Simulation summary

sinoite (Si₂N₂O), oxygen divacancy (V_O–V_O), charge -1, spin 1/2, about Cs symmetry, nucleus: N with 3 Si at 1.72 to 1.80 Å, 4.36 Å from the atom with the most spin, mean of 2 alike | PBEsol on HSE06 geometries | isotropic ¹⁴N hyperfine coupling a: 18.1 MHz | axial ¹⁴N hyperfine coupling b (A∥ = a + 2b): 0.85 MHz | quadrupole coupling eQVzz/h of ¹⁴N: -2.10 MHz | net spin on the atom (in its Voronoi cell): 0.025 electrons
OH-terminated amorphous Al₂O₃ (7.2 OH nm⁻²), surface Al atom (bonded to 5 O, and to N of the adsorbate; 1.9 Å below the adsorbate-free surface's top heavy atom) beside intact adsorbed NH3, θ = 0.90 nm⁻² | r2SCAN ΔSCF on r2SCAN+rVV10 geometries (remark: one small patch, and a learned potential made the glass; the surface is metastable, as it has a lower form; its calibration, in a metal, may not carry over) | core-level Al 2p3/2 binding energy (from the vacuum level of the adsorbate-free surface, calibrated to one measured line): 79.84 eV
gaseous Si(OH)3, name: trihydroxosilicon | ωB97X-D3(BJ) | Si-O distance (center to ligand): 1.646 Å | O-Si-O angle: 108 degrees
Ga-Zn-O in the amorphous phase (Ga:Zn at. ratio 1:1), Ga atom (bonded to 4 O; 3.79 Å from the defect) at an O vacancy holding two H (charge 0; as two H on metals; the missing O was bonded to 2 Ga and 1 Zn; nearest metals Ga at 1.8 Å, Zn at 1.9 Å, Ga at 2.2 Å, Zn at 3.2 Å and Ga at 3.2 Å) | DFT (r2SCAN) (remark: such values missed their lab check; a learned potential made the glass) | quadrupole coupling C_Q of ⁷¹Ga: 5.6 MHz | field-gradient asymmetry η: 0.85
5.5 HCl per nm² adsorbed on hydroxylated wurtzite ZnO(0001) with 5.6 bridging OH per nm², 1.08 nm² surface cell | r2SCAN+rVV10 (remark: a rebuilt layer, which a real surface needn't reach; from a provisional projection; the polar slab has an unscreened field) | mean ICOHP of the intact back bonds to Zn before the modification (surface O bonded to 1 H of the added atoms): -1.35 eV | mean ICOHP of the intact back bonds to Zn after the modification (surface O bonded to 1 H of the added atoms): -1.83 eV
wz-GaN with a cation-site In concentration of 16.7%, film orientation (0001), 0% biaxial strain, Ga₄₀In₈N₄₈ simulation cell, one quasi-random structure | DFT (r2SCAN) (remark: not checked against measurements) | longitudinal sound speed along c at open circuit: 7.60 km/s
He–Sr pair (neutral atoms, isolated), lowest-energy state found, ratio of the interatomic potential to the unscreened nuclear repulsion | scalar-relativistic r2SCAN (remark: not checked against measurements) | screening function (2.2 Å apart): 0.00123 | screening function (2.4 Å apart): 0.000957 | screening function (2.6 Å apart): 0.000781 | screening function (2.8 Å apart): 0.000646 | screening function (3 Å apart): 0.000530 | screening function (3.25 Å apart): 0.000405
Rh(CH3C(O)CHC(CH2)O)(acac)2 adsorbed on Rh(111) precovered with 15.9 Si per nm², 1.57 nm² cell, acac: acetylacetonate | RPBE//rev-vdW-DF2 (remark: the same calculation in rev-vdW-DF2 missed its lab check on clean surfaces; it binds differently on the clean surface) | change in adsorption energy from the clean surface (positive if weaker): -0.48 eV
the reaction chain-C6* → CCCC* + C2* on Al/Ir-terminated IrAl(110), chain-C6: a chain of bare carbon atoms | rev-vdW-DF2 (remark: this method missed its lab check) | activation barrier from the adsorbed reactant: 1.26 eV
amorphous SiO2 with 4.1 F per nm², reaction F* + RuO4 → RuO4F* (bound by one of its O in the place of that F), 1.45 nm² cell, gas at 10 Pa | transition-state theory on optB88-vdW//r2SCAN+rVV10 (remark: r2SCAN+rVV10 missed its lab check on sticking probabilities; one patch of a glass that a learned potential made; the product can fall back, so it assumes a further step that takes 1 s; the product is barely a minimum; the saddle may be that of another motion; the slab has a lower form; with estimated vibrations) | log10 of the net rate per site in s⁻¹, ignoring competing reactions (150 °C): -24.5 | log10 of the net rate per site in s⁻¹, ignoring competing reactions (250 °C): -22.2 | log10 of the net rate per site in s⁻¹, ignoring competing reactions (350 °C): -20.6 | log10 of the net rate per site in s⁻¹, ignoring competing reactions (450 °C): -19.5
gas-phase dissociation Mo(CO)5(PMe3)⁻ → Mo(CO)5⁻ + PMe3 | ωB97M-V//ωB97X-D3(BJ) (remark: not checked against measurements; more diffuse functions might bind the anion more; the ion is at best metastable; a dipole-bound anion wouldn't show in this basis) | dissociation energy at 0 K: 0.06 eV
epitaxial Au strained to the in-plane lattice of Ir(110) | r2SCAN+rVV10 | biaxial misfit strain (positive if stretched) (against its own fcc (110)): -6.5 %
interstitial H in amorphous In-Ga-Zn-O with an In:Ga:Zn atomic ratio of 2:3:1, Fermi level at the conduction band edge, relative to ½H₂ | HISS (remark: a learned potential made the glass; not checked against measurements) | standard deviation over sites of the formation energy (charge +1): 0.24 eV | standard deviation over sites of the formation energy (charge -1, counting only the hydride at -1): 0.43 eV
In-Ga-Zn oxide (amorphous, 3:1:2 metal atomic ratio), O atom (bonded to 2 In and 2 Zn; 3.59 Å from the defect) at an O vacancy (charge +2; the missing O was bonded to 2 In and 2 Zn; nearest metals Zn at 2.1 Å, In at 2.4 Å, In at 2.5 Å, Zn at 2.5 Å and In at 3.2 Å) | LAK on r2SCAN geometries (remark: such values missed their lab check; a learned potential made the glass) | quadrupole coupling C_Q of ¹⁷O: 3.19 MHz
the gas-phase dissociation Al(NMe2)3 → Al(NMe2)2 + NMe2 | ωB97M-V//ωB97X-D3(BJ) (remark: not checked against measurements) | bond dissociation energy at 0 K: 4.08 eV
the reaction Ni(CO)4(g) + 4 SiH3Cl(g) → NiSi2(s) + 2 SiCl2(g) + 4 CO(g) + 6 H2(g) | ωB97M-V with measured sublimation enthalpies and rev-vdW-DF2's formation energy of the solid (remark: this method missed its lab check) | reaction enthalpy at 298 K: 2.16 eV
BH₂ adsorbed on Mo(110) already carrying 7.1 F adatoms per square nanometre, surface cell area 1.12 nm² | optB88-vdW//rev-vdW-DF2 (remark: the same calculation in rev-vdW-DF2 missed its lab check on clean surfaces; the layer rearranges into a higher form than its reference, and a lower one may exist) | formation energy (against BH3(g) and H2(g)): -1.77 eV | change in adsorption energy from the clean surface (positive if weaker): 0.54 eV
MoC in P-6m2, Cu diffusion by exchange with a vacancy, C-site species + V_C pair, chemical-potential range cut off by elemental precipitation or spontaneous vacancies, stability against other compounds not imposed | optB86b-vdW on r2SCAN geometries (remark: the same calculation in r2SCAN missed its lab check; diffusion in real samples may be far faster) | activation energy of diffusion with equilibrium vacancies (Mo-rich): 3.23 eV | activation energy of diffusion with equilibrium vacancies (C-rich): 3.68 eV
anatase TiO₂ in I4₁/amd, substitutional N on the O site, charge 0, spin 1/2, about C2v symmetry, nucleus: O with 3 Ti at 1.92 to 2.00 Å, 2.52 Å from the atom with the most spin, mean of 2 alike | DD-PBE0 on HSE06 geometries (remark: this charge is never the stable one) | isotropic ¹⁷O hyperfine coupling a: -1.40 MHz | axial ¹⁷O hyperfine coupling b (A∥ = a + 2b): -2.45 MHz | quadrupole coupling eQVzz/h of ¹⁷O: -1.13 MHz | net spin on the atom (in its Voronoi cell): 0.016 electrons
Cu(111) (clean surface), reaction C8H17S* → C8H17* + S* at a full inhibitor layer of 1-octanethiol (bound by OctSH → C8H17S* + ½ H2; 6.1 per nm²), 1.48 nm² supercell | transition-state theory on rev-vdW-DF2//r2SCAN+rVV10 (remark: r2SCAN+rVV10 missed its lab check on layers' densities and losses; the product can fall back, so it assumes a further step that takes 1 s; the products may lie far above their lowest places) | log10 of the net rate per site in s⁻¹, ignoring competing reactions (150 °C): -15.7 | log10 of the net rate per site in s⁻¹, ignoring competing reactions (250 °C): -12.7 | log10 of the net rate per site in s⁻¹, ignoring competing reactions (350 °C): -10.7 | log10 of the net rate per site in s⁻¹, ignoring competing reactions (450 °C): -9.2
Si(001)-(2×1):H surface with SB steps of the nonrebonded type, bare only at the reaction site, reaction Cl* + H* → HCl(g) (recombinative desorption) at two neighbouring atoms of a step's edge (Si-Cl and Ge-H), 4.73 nm² surface cell | rev-vdW-DF2//r2SCAN+rVV10 (remark: r2SCAN+rVV10 missed its lab check on barriers; a spin crossing wasn't calculated; a state with two lone dangling bonds may have a lower, spin-polarized form; its electronic state is in doubt; no saddle was found) | activation barrier: 2.76 eV
gas-phase ion-pair formation e⁻ + SiH(OMe)2 → SiH(OMe)⁻ + OCH3⁺ (rearranged) + e⁻ | ωB97M-V//ωB97X-D3(BJ) (remark: not checked against measurements) | thermochemical threshold energy at 0 K: 10.04 eV
[In(SO₄)(H₂O)₅]⁺(aq) = [In(SO₄)(OH)(H₂O)₄](aq) + H⁺(aq), ligand, in any protonation state: sulfate | ωB97M-V/SMD//B3LYP-D4 with 12 explicit outer waters plus a DLPNO-CCSD(T) correction found without them (remark: the same calculation in ωB97M-V/SMD missed its lab check; the method's mean absolute error on like measurements is 1.9 log units) | pKa at 25 °C: 5.5
O dangling bond (backed by one Si) near the interface of SiO2 on Si(001), 3.8 Å into the amorphous SiO2 from interface 1, total charge 0, reaction: O-H → bare O + H on a nearby anion | r2SCAN + harmonic transition-state theory (remark: one path at one site in one model; a route with other bond changes is lower; only H's modes are counted; no tunnelling; not checked against measurements) | kinetic isotope effect on the forward rate, hydrogen over deuterium (at 125 °C): 3.1 | kinetic isotope effect on the forward rate, hydrogen over deuterium (at 400 °C): 2.2 | kinetic isotope effect on the reverse rate, hydrogen over deuterium (at 125 °C): 3.0 | kinetic isotope effect on the reverse rate, hydrogen over deuterium (at 400 °C): 2.1